- monoclinic zirconium oxide, germanium at the zirconium position: DFT-HSE06 (remark: shallow levels aren't counted) max. stable charge state 1 e, lowest stable q -2 e
- La₂CaC (P3̄m1), (101̄0) surface, top layer La, then CaC: DFT-r2SCAN direction-averaged surface stress (tensile positive) 0.6 N/m
- Al₂Mn₃B₂ (Cmmm), (061) surface, top layer B, then Mn: DFT-r2SCAN magnetization integrated within the sphere around each topmost Mn atom 3.06 μB
- Sn₇TiO₁₆ (Immm), neodymium at the tin position, crystallographic site 4i, (x, y, z) = (0, 0, 0.25): r²SCAN with HSE06 band edges (remark: further charges may be stable; 4f levels left out) (0/−) thermodynamic transition level above the valence band edge 0.76 eV, (0/−) thermodynamic transition level below the conduction band edge 2.62 eV
- P₂S₇ (P2₁/c), hydrogen at an interstitial site, at the chemical potential limit most favorable to the defect: r²SCAN+rVV10 with HSE06 band edges formation energy in the +1 charge state with the Fermi level at the valence band maximum -0.22 eV, formation energy in the 0 charge state with the Fermi level at the valence band maximum 1.55 eV, formation energy in the -1 charge state with the Fermi level at the valence band maximum 2.74 eV
- Sc₂S₂.₂₅Se₀.₇₅ (Fddd), random mixed crystal: DFT-r2SCAN ΔE_mix 5.2 meV per atom, regular-solution interaction parameter 0.046 eV per shared site, theoretical density 3.33 g/cm³, excess volume relative to Vegard's law 0.0 %
- ZnO (zinc(II) oxide), silver at the zinc position complexed with tin at the zinc position: DFT-r2SCAN (remark: at or just beyond a band edge in HSE06) (+/0) thermodynamic transition level above the valence band edge 1.61 eV
- Al₂InCa₅ (I4/mcm), (101) surface, top layer half a layer of Ca, then In: DFT-r2SCAN work function 3.15 eV